{"compound": "gas-phase dissociation Mo(EtCp)2H → Mo(EtCp)2 + H", "method": "PBE0-D3(BJ)//ωB97X-D3(BJ)", "remark": "not checked against measurements", "bond cleavage energy at 0 K [eV]": 2.58}
{"compound": "gas-phase dissociation MoCl3(PMe3)2 → MoCl3(PMe3) + PMe3", "method": "PBE0-D3(BJ)//ωB97X-D3(BJ)", "remark": "not checked against measurements; a ground state's spin is unsure", "bond cleavage energy at 0 K [eV]": 1.60}